Simulation summary

[a collision-limit estimate on CCSD(T)//PBE0-D3(BJ) with Lindemann falloff] gas-phase reaction Al(CH3CH(CH2)CH3)2Cl → Al(CH3CH(CH2)CH3)2 + Cl (remark: not checked against measurements): log10(k_max / s⁻¹) at 300 °C in 100 Pa N2, with k_max an upper bound on the rate constant = -29.6
[HSE06 + Boltzmann transport with a constant mean free path] ScRu2 [P63/mmc], r2SCAN structure (remark: the same calculation in r2SCAN missed its lab check; a component's sign depends on the scattering that is assumed; so anisotropic that a polycrystal's value can lie far from the mean): weak-field ordinary Hall coefficient at 295 K with the magnetic field along the a axis = 1.86 ×10⁻¹⁰ m³/C, R_H (ordinary, B → 0, B ∥ c, T = 295 K, negative if electron-like) = -1.76 ×10⁻¹⁰ m³/C, direction-averaged ordinary low-field Hall coefficient R_H at 295 K (negative for electrons) = 0.656 ×10⁻¹⁰ m³/C
[harmonic transition-state theory on RPBE//rev-vdW-DF2] reaction MoCp2* → Mo(cyclo[CCHCHCHCH])(Cp)* + H* on Mo/N-terminated β-Mo2N(001): log10 of the forward rate coefficient in s⁻¹ at 200 °C = 8.7, log10 of the forward rate coefficient in s⁻¹ at 300 °C = 9.4, log10 of the forward rate coefficient in s⁻¹ at 400 °C = 9.9, log10 of the reverse rate coefficient in s⁻¹ per surface site at 300 °C, for unit coverages of the reacting species = 6.3
[PBEsol] interfacial Al at coincident Mo(110)/w-AlN(000-1) (N-terminated), one solute atom per 0.84 nm², matched at 6:5 surface cells, rotated by 19.5°, AlN strained by 1.4% and -0.6% (remark: not checked against measurements; an idealized interface, with no sites tried inside the AlN): energy change on moving the solute from a substitutional site in bulk Mo to the most stable segregation site = -0.16 eV
[B3LYP-D4/C-PCM with no outer waters] [Ta(C2O4)(OH)4]⁻ anion in water, distorted octahedral, singlet, ligand bound by 2 carboxyl O; ligand, in any protonation state: oxalate: shortest distance from Ta to a coordinated carboxyl O atom = 2.127 Å, longest Ta–O(carboxyl) bond length = 2.175 Å, min. bond length (Ta-OH) = 1.918 Å, largest Ta–O(hydroxido) bond distance = 1.955 Å
[scalar-relativistic LDA] free pair of neutral vanadium and hafnium atoms, lowest electronic state found, relative to the separate atoms (remark: not checked against measurements): interatomic potential at 0.7 Å = 622.8 eV, interatomic potential at 0.8 Å = 353.0 eV, interatomic potential at 0.9 Å = 203.0 eV
[transition-state theory on ωB97M-V//r2SCAN+rVV10] amorphous SiO2 surface bearing 4.1 OH groups per nm², phenol adsorbed, 1.45 nm² cell, gas at 10 Pa (remark: not checked against measurements; one patch of a glass that a learned potential made; the reference surface relaxed to a lower form; the slab has a lower form): log10 of the fractional coverage of physisorbed or chemisorbed intact molecules in equilibrium with the gas at 250 °C, not counting reactions = -3.6
[rev-vdW-DF2//r2SCAN+rVV10] pristine Ru(0001), reaction HfI4 → HfI3* + I* at a full inhibitor layer of acetylacetone (enol) (bound by Hacac → C5H7O2* + ½ H2; 2.5 per nm²), 1.57 nm² cell (remark: not checked against measurements; other bonds change too; the inhibitors move aside, over an unknown barrier): final-state energy with products adsorbed, relative to reactants at infinite separation = -2.03 eV
[a collision-limit estimate on ωB97M-V//PBE0-D3(BJ)] gas-phase reaction YCl2(OEt) → YCl2 + OEt (remark: not checked against measurements): upper-limit estimate of log10(k_∞ / s⁻¹) at T = 200 °C = -35.3, upper-limit estimate of log10(k_∞ / s⁻¹) at T = 300 °C = -25.8, upper-limit estimate of log10(k_∞ / s⁻¹) at T = 400 °C = -19.1
[ωB97M-V//ωB97X-D3(BJ)] gas-phase dissociation AlEtCl⁺ → AlEt⁺ + Cl (remark: not checked against measurements): fragmentation energy at 0 K = 4.27 eV
[DD-PBE0 on HSE06 geometries] monoclinic HfO2 [P21/c], Mo on Hf's site, charge +1, spin 1/2, about C1 symmetry, nucleus: Hf with 7 O at 2.04 to 2.23 Å, 3.41 Å from the atom with the most spin: spin density integrated over the atom's Voronoi cell = 0.005 electrons
[r2SCAN+rVV10] fluorinated α-Al2O3(0001), with 15.3 bridging F per nm², after replacing 0.7 O per nm² by 2 F each, removal of one surface atom as AlF3(g), 1.37 nm² cell (remark: not checked against measurements; a rebuilt layer, which a real surface needn't reach; an upper bound): ΔE_removal at the most favorable site found, with any ligands drawn from the surface = 3.88 eV
[transition-state theory on rev-vdW-DF2//r2SCAN+rVV10] pristine C54-TiSi2(001), reaction RuCpEt(CO)2 → Ru(C5H5)(CO)2* + Et* (RuCpEt(CO)2 = dicarbonyl(cyclopentadienyl)(ethyl)ruthenium), 1.57 nm² cell, gas at 10 Pa (remark: this method missed its lab check on sticking probabilities; a higher saddle may lie on the way; includes a rearrangement of the surface; other bonds change too; the adsorbed molecule has a nearly broken bond; the slab has a lower form; with estimated vibrations): log10(net TOF / s⁻¹) at 150 °C, without competing reactions = -1.0, log10(net TOF / s⁻¹) at 250 °C, without competing reactions = 1.6, log10(net TOF / s⁻¹) at 350 °C, without competing reactions = 3.3, log10(net TOF / s⁻¹) at 450 °C, without competing reactions = 3.4
[r2SCAN on HSE06 geometries] 4H-SiC [P63mc], Mn on Si's site, 4H polytype, charge +1, spin 1, on the hexagonal site of Si, about C3v symmetry, nucleus: C with 4 Si at 1.88 to 1.89 Å, 4.74 Å from the atom with the most spin, mean of 6 alike (remark: may be spin-contaminated): spin density integrated over the atom's Voronoi cell = -0.010 electrons
[ωB97X-D3(BJ)] gaseous MoH2F3⁺, triplet, rearranged, cation of: trifluorodihydridomolybdenum: shortest Mo–H distance = 1.963 Å, shortest Mo–F distance = 1.801 Å
[r2SCAN+rVV10] one Ta atom on free-standing monolayer h-BN with a six-atom hole (one ring) whose 6 rim atoms each carry one H, at the transition state for passing through: shortest Ta-N distance = 2.30 Å, deformation energy of the sheet = 3.49 eV
[r2SCAN+rVV10 on rescaled rev-vdW-DF2 geometries] atomic nitrogen incorporated interstitially just below the (111)-oriented Rh surface, the most weakly bound atom of an adsorbed layer of 10.6 N atoms/nm² (6 per cell), with the others left on the surface, most stable site up to 2.15 Å deep (remark: the same calculation in rev-vdW-DF2 missed its lab check on pure metals; the slab may have a lower magnetic state; reference state: metastable, as a structure with two adatoms bonded lies lower): energy referenced to nitrogen adsorbed on the surface = -0.18 eV
[r2SCAN] ferroelectric orthorhombic ZrO2, Sn_{Zr} defect: QTAIM charge of the Sn atom with the defect in the 0 charge state = 2.60 e, QTAIM charge of the Sn atom with the defect in the -2 charge state = 1.56 e
[r2SCAN] a-InGaZnO (In:Ga:Zn = 1:2:1), Ga atom (bonded to 5 O; 3.86 Å from the defect) at an O vacancy holding two H (charge 0; as two H on metals; the missing O was bonded to 1 In, 2 Ga and 1 Zn; nearest metals Zn at 1.9 Å, Ga at 2.0 Å, In at 2.2 Å, Ga at 3.0 Å and Ga at 3.2 Å) (remark: not checked against measurements; a learned potential made the glass; includes a lasting rearrangement of the glass; with the core hole its sign may differ): initial-state chemical shift of the Ga 1s binding energy from its mean in the defect-free film = 0.27 eV, initial-state chemical shift of the Ga 1s XPS binding energy from the same atom's defect-free value = -0.04 eV
[ωB97X-D3(BJ)] gas-phase oxidative addition of SiH2Cl2 to Ni(PF3)3 to form NiH(SiHCl2)(PF3)3 (remark: the bond is only partly broken in the product): product Si-H distance for the bond that was broken = 1.65 Å, Si-H Mayer BO (cleaved bond, product) = 0.52, length of the newly formed Ni–Si bond in the product = 2.30 Å, Mayer bond order of the new Ni-Si bond in the product = 0.60, length of the newly formed Ni–H bond in the product = 1.54 Å, Mayer bond order of the new Ni-H bond in the product = 0.43
[scalar-relativistic PBE0] free pair of neutral niobium and iridium atoms, lowest electronic state found, relative to the separate atoms (remark: not checked against measurements; lacks spin-orbit coupling, which matters here): interatomic potential at 1.1 Å = 137.6 eV, interatomic potential at 1.2 Å = 82.19 eV, interatomic potential at 1.3 Å = 47.70 eV, interatomic potential at 1.4 Å = 26.19 eV, interatomic potential at 1.5 Å = 12.95 eV, interatomic potential at 1.6 Å = 4.913 eV
[HSE06] gallium phosphide (GaP), Co_{i} defect: d_min(Co–Ga), q = +1 = 2.48 Å, d_min(Co–P), q = 0 = 2.23 Å, d_min(Co–P), q = -1 = 2.21 Å
[HSE06 on r2SCAN geometries] a-InGaZnO (In:Ga:Zn = 1:4:1), Ga atom (neighbours O at 1.86, 1.91, 1.92, 1.94 and 1.98 Å; nearest metal Zn at 2.74 Å; 4.76 Å from the defect) at an O vacancy holding one H (charge 0; as H on metal; the missing O was bonded to 1 In and 3 Ga; nearest metals Ga at 1.8 Å, Ga at 2.0 Å, Ga at 2.4 Å, In at 2.5 Å and Ga at 3.3 Å) (remark: not checked against measurements; a learned potential made the glass; this method's Ga and In couplings were 30 to 70% too small in two measured radicals; the isotropic part lacks core polarization; this form is never the stable one in HSE06): ⁶⁹Ga isotropic hyperfine coupling constant = 41.7 MHz, smallest-magnitude ⁶⁹Ga A-tensor principal value = 38.9 MHz, principal ⁶⁹Ga hyperfine coupling constant of intermediate magnitude = 39.4 MHz, ⁶⁹Ga hyperfine coupling A_zz (largest-magnitude principal value) = 46.9 MHz
[HSE06 on r2SCAN geometries] GaAs [F-43m], Si on As's site at the As core of the Frank partial of vacancy type, Burgers vector 1/3⟨111⟩, line along ⟨110⟩, fault plane (111), lowest core structure found, one defect per 16.0 Å of line (remark: not checked against measurements): thermodynamically stable defect charge state at the core, midgap Fermi level = -1 e, most stable charge state in the bulk with the Fermi level at mid-gap = -1 e